C3Hf2NV2 (space group C2/m) by r²SCAN+SOC => density of states within about 0.4 eV of the Fermi level 0.357 states/eV per atom
CeInPt (space group P-62m) by HISS (remark: doubtful: the average over energy may be far from the value at the Fermi level itself, and can even change the other way) => density of states within about 0.4 eV of the Fermi level 0.735 states/eV per atom
Mn2Pt5Zn (space group Pbam) by r2SCAN => density of states within about 0.4 eV of the Fermi level 0.418 states/eV per atom, spin polarisation near the Fermi level 25.59 %, largest spin moment on one atom 4.130 μB
In3Te4 (space group P-43m), Bi substituting for In, 1 in 12 by r²SCAN+D3(BJ) => density of states within about 0.4 eV of the Fermi level 0.331 states/eV per atom